PaY2Cs2Se6 in C2/m, monoclinic (temperature: 600 K) was studied in r2SCAN+rVV10, where its lattice thermal conductivity equals 0.77 W/(m K), its isotopically pure lattice thermal conductivity equals 0.77 W/(m K), its lattice thermal conductivity in 100 nm grains equals 0.66 W/(m K), its lattice thermal diffusivity equals 0.65 mm²/s, its isochoric heat capacity equals 1.18 MJ/(m³ K) and its heat capacity weighted anharmonic linewidth percent of frequency equals 3.9.
Within r2SCAN + SOC, p-type conduction in CdTe (remark: The undoped crystal's own electrons and holes change the coefficient by 10 μV/K or more up to 10¹⁸ per cm³ at 900 K, and the second set's often at heavier doping and lower temperature too. Those values hang on the gap, and on giving electrons and holes the same relaxation time. r2SCAN usually makes a gap too narrow. HSE06 gives these bands a gap of 1.28 eV) is found to have a highest power factor over relaxation time (300 K) of 5.7 ×10¹⁰ W/(m K² s), a highest power factor over relaxation time (600 K) of 16 ×10¹⁰ W/(m K² s) and a highest power factor over relaxation time (900 K) of 33 ×10¹⁰ W/(m K² s).
Electrons in Ag2ZnGeTe4 in I-4 was studied in r2SCAN + SOC (remark: The undoped crystal's own electrons and holes change the coefficient by 10 μV/K or more up to 10¹⁸ per cm³ at 600 K and up to 10¹⁹ at 900 K, and the second set's often at heavier doping and lower temperature too. Those values hang on the gap, and on giving electrons and holes the same relaxation time. r2SCAN usually makes a gap too narrow. HSE06 gives these bands a gap of 0.72 eV), where its Seebeck coefficient at 600 K (doping 1e+18 per cm³) equals -236 μV/K, its Seebeck coefficient at 600 K (doping 1e+19 per cm³) equals -284 μV/K, its Seebeck coefficient at 600 K (doping 1e+20 per cm³) equals -139 μV/K and its Seebeck coefficient at 600 K (doping 1e+21 per cm³) equals -56 μV/K.
V3AuO9 in C2/c, monoclinic was studied in r2SCAN, where its static permittivity equals 8.
Within r2SCAN+rVV10, NH4F·NH3 in Pca21, orthorhombic is found to have a vibrational free energy (50 K) of 247 meV/atom, a vibrational free energy (100 K) of 246 meV/atom, a vibrational free energy (200 K) of 240 meV/atom, a vibrational free energy (298 K) of 231 meV/atom, a vibrational free energy (600 K) of 182 meV/atom and a vibrational free energy (1000 K) of 83 meV/atom.
Within r2SCAN, BaSbO2Cl in Cmcm, orthorhombic (remark: without LO-TO splitting) is found to have a top optical phonon of 595 cm⁻¹.
Au3La3Sb4 in I-43d, cubic was studied in r2SCAN + SOC (remark: The undoped crystal's own electrons and holes change the coefficient by 10 μV/K or more up to 10¹⁸ per cm³ at 600 K and up to 10¹⁹ at 900 K, and the second set's often at heavier doping and lower temperature too. Those values, of which some even have their sign reversed, hang on the gap, and on giving electrons and holes the same relaxation time. r2SCAN usually makes a gap too narrow. HSE06 gives these bands a gap of 0.77 eV), where its undoped carriers of each sign (600 K) equals 2.4e+17 per cm³ and its undoped carriers of each sign (900 K) equals 4.3e+18 per cm³.
Within r2SCAN, Pt6Si5 in P21/m (at 300 K) is found to have a frequency below which heat is carried (50%) of 37 cm-1 and a frequency below which heat is carried (90%) of 103 cm-1.
InMoO4 in Cmmm (at 600 K) was studied in r2SCAN+U, where its lattice thermal conductivity equals 7.7 W/(m K), its isotopically pure lattice thermal conductivity equals 7.7 W/(m K), its lattice thermal conductivity in 100 nm grains equals 6.5 W/(m K), its lattice thermal diffusivity equals 2.4 mm²/s, its isochoric heat capacity equals 3.18 MJ/(m³ K) and its heat capacity weighted anharmonic linewidth percent of frequency equals 5.6.
Within r2SCAN, Na2TbMoO8P in Ibca, orthorhombic (remark: without LO-TO splitting) is found to have a top optical phonon of 1144 cm⁻¹.
V2Ba2Te2O11 in P21/m, monoclinic was studied in r2SCAN, where its electron Frohlich coupling equals 11.8, its hole Frohlich coupling equals 9.21 and its mean longitudinal polar phonon equals 42 meV.
Within r2SCAN, Ti2Cu2Nd2Ba2O11 in P4/mmm, tetragonal (remark: has imaginary modes) is found to have a most imaginary phonon frequency of -151 cm-1 and a highest phonon frequency of 827 cm-1.
Within r2SCAN+U, CrGeVO6 in P42nm, tetragonal (temperature: 300 K) is found to have a lattice thermal conductivity within one 100 nm grain (a) of 7.3 W/(m K), a lattice thermal conductivity within one 100 nm grain (b) of 7.3 W/(m K) and a lattice thermal conductivity within one 100 nm grain (c) of 6.7 W/(m K).
Within r2SCAN+rVV10, CuBa2O2Br in R-3m, rhombohedral (temperature: 300 K) is found to have a frequency below which heat is carried (50%) of 50 cm-1 and a frequency below which heat is carried (90%) of 89 cm-1.
Within r2SCAN + SOC, conduction electrons in CdBaS2 in Pnma, orthorhombic is found to have a Seebeck coefficient at 300 K (doping 1e+18 per cm³) of -355 μV/K, a Seebeck coefficient at 300 K (doping 1e+19 per cm³) of -171 μV/K and a Seebeck coefficient at 300 K (doping 1e+20 per cm³) of -53 μV/K.
cubic double perovskite WMgBa2O6 was studied in r2SCAN, where its mean phonon frequency (Ba) equals 113 cm-1, its mean phonon frequency (Mg) equals 299 cm-1, its mean phonon frequency (W) equals 197 cm-1 and its mean phonon frequency (O) equals 417 cm-1.
ZnSb2 in P21/c was studied in r2SCAN + SOC (remark: The undoped crystal's own electrons and holes change the coefficient by 10 μV/K or more up to 10¹⁸ per cm³ at 600 K and up to 10¹⁹ at 900 K, and the second set's often at heavier doping and lower temperature too. Those values hang on the gap, and on giving electrons and holes the same relaxation time. r2SCAN usually makes a gap too narrow. HSE06 gives these bands a gap of 0.80 eV), where its undoped Seebeck coefficient with scattering by density of states (300 K) equals -614 μV/K, its undoped Seebeck coefficient with scattering by density of states (600 K) equals -106 μV/K and its undoped Seebeck coefficient with scattering by density of states (900 K) equals 26 μV/K.
ordered Sr0.25Ca0.75Se in P4/mmm, tetragonal (temperature: 600 K) was studied in r2SCAN+rVV10, where its frequency below which heat is carried in 100 nm grains (50%) equals 85 cm-1 and its frequency below which heat is carried in 100 nm grains (90%) equals 132 cm-1.
In2Ba7Se6F8 in C2/m, monoclinic was studied in r2SCAN, where its static permittivity equals 14.
CoNiF4 in Cmmm, orthorhombic (temperature: 300 K) was studied in r2SCAN+U, where its median free path (heat carriers) equals 19 nm, its median speed (heat carriers) equals 3.0 km/s and its median lifetime (heat carriers) equals 5.5 ps.
Within r2SCAN, Ga5AgSe8 in C2, monoclinic (temperature: 300 K) is found to have a frequency below which heat is carried in 100 nm grains (50%) of 37 cm-1 and a frequency below which heat is carried in 100 nm grains (90%) of 88 cm-1.
Ta3LuO9 in Pnma, orthorhombic (temperature: 300 K) was studied in r2SCAN, where its frequency below which heat is carried in 100 nm grains (50%) equals 72 cm-1 and its frequency below which heat is carried in 100 nm grains (90%) equals 247 cm-1.
P-type conduction in Mo3Te2Se2S2 in P3m1, trigonal was studied in r2SCAN + SOC (remark: The undoped crystal's own electrons and holes change the coefficient by 10 μV/K or more up to 10²⁰ per cm³ at 300 K, up to 10²¹ at 600 K and up to 10²¹ at 900 K, and the second set's often at heavier doping and lower temperature too. Those values hang on the overlap, and on giving electrons and holes the same relaxation time. r2SCAN can close a real gap. HSE06 gives these bands no gap), where its Seebeck coefficient at 300 K (doping 1e+18 per cm³) equals 24 μV/K, its Seebeck coefficient at 300 K (doping 1e+19 per cm³) equals 27 μV/K, its Seebeck coefficient at 300 K (doping 1e+20 per cm³) equals 48 μV/K and its Seebeck coefficient at 300 K (doping 1e+21 per cm³) equals 28 μV/K.
Within r2SCAN + SOC, holes in BiSc3S6 in P21/m is found to have a Seebeck coefficient at 300 K (doping 1e+18 per cm³) of 528 μV/K, a Seebeck coefficient at 300 K (doping 1e+19 per cm³) of 331 μV/K, a Seebeck coefficient at 300 K (doping 1e+20 per cm³) of 146 μV/K and a Seebeck coefficient at 300 K (doping 1e+21 per cm³) of 44 μV/K.
Ti2MnZnO6 in R3, rhombohedral was studied in r2SCAN+U, where its rms displacement at 298 K (Zn, c) equals 0.089 Å, its rms displacement at 298 K (Zn, perpendicular to c) equals 0.079 Å, its rms displacement at 298 K (Mn, c) equals 0.078 Å, its rms displacement at 298 K (Mn, perpendicular to c) equals 0.075 Å, its rms displacement at 298 K (Ti, c) equals 0.069 Å and its rms displacement at 298 K (Ti, perpendicular to c) equals 0.065 Å.
Holes in SrYScTe4 in P2/m was studied in HSE06 + SOC, where its highest power factor over relaxation time (300 K) equals 2.8 ×10¹⁰ W/(m K² s), its highest power factor over relaxation time (600 K) equals 9.3 ×10¹⁰ W/(m K² s) and its highest power factor over relaxation time (900 K) equals 17 ×10¹⁰ W/(m K² s).
MnCo2Ge in Fm-3m, cubic (temperature: 300 K) was studied in r2SCAN, where its frequency below which heat is carried (50%) equals 155 cm-1 and its frequency below which heat is carried (90%) equals 226 cm-1.
Within r2SCAN + SOC, p-type conduction in GaSiS3 in P-31m, trigonal is found to have a Seebeck coefficient at 600 K (doping 1e+18 per cm³) of 733 μV/K, a Seebeck coefficient at 600 K (doping 1e+19 per cm³) of 535 μV/K, a Seebeck coefficient at 600 K (doping 1e+20 per cm³) of 336 μV/K and a Seebeck coefficient at 600 K (doping 1e+21 per cm³) of 137 μV/K.
RuCs2O4 in Pnma, orthorhombic was studied in r2SCAN, where its vibrational free energy (50 K) equals 45 meV/atom, its vibrational free energy (100 K) equals 38 meV/atom, its vibrational free energy (200 K) equals 14 meV/atom, its vibrational free energy (298 K) equals -19 meV/atom, its vibrational free energy (600 K) equals -161 meV/atom and its vibrational free energy (1000 K) equals -406 meV/atom.
Within r2SCAN, Ag2B2Se3S in C2 is found to have an electronic permittivity of 7.92, an ionic permittivity of 2.37, a refractive index of 2.81, a birefringence of 0.184, a reflectance below the gap of 0.226 and an electronic polarisability of 24.3 Å³ per formula unit.
Pt4Si in P4/nmm was studied in r2SCAN, where its electron phonon coupling lambda equals 0.29, its three lowest branches share of lambda equals 21 %, its superconducting temperature equals 0.00 K, its superconducting temperature anisotropic equals 0.00 K, its Sommerfeld coefficient with phonon enhancement equals 7.0 mJ/(K² mol of formula units) and its states of both spins at Fermi level equals 0.46 per eV per atom.
InHf2P3O12 in R-3c, rhombohedral (temperature: 300 K) was studied in r2SCAN, where its lattice thermal conductivity within one 100 nm grain (a) equals 0.92 W/(m K), its lattice thermal conductivity within one 100 nm grain (b) equals 0.92 W/(m K) and its lattice thermal conductivity within one 100 nm grain (c) equals 1.0 W/(m K).